Task: estimate the LAK on r2SCAN geometries result for an O atom (neighbours Zn at 1.98 Å (which has 4 O), Zn at 2.02 Å (4 O), In at 2.17 Å (5 O), In at 2.18 Å (6 O); 2.42 Å from the defect) at interstitial H (charge 0; as H on metal; nearest metals Zn at 1.8 Å, Zn at 1.8 Å, Zn at 3.4 Å, Zn at 3.4 Å and Ga at 3.5 Å) in InGaZnO$_4$ (amorphous, low density, 5.53 g/cm³) (remark: a learned potential made the glass; this form is never the stable one in HSE06).
Answer: ¹⁷O isotropic hyperfine coupling constant -43.8 MHz, ¹⁷O hyperfine tensor eigenvalue closest to zero -29.7 MHz, ¹⁷O hyperfine coupling A$_{yy}$ (intermediate-magnitude principal value) -30.0 MHz and ¹⁷O hyperfine tensor eigenvalue of greatest magnitude -71.6 MHz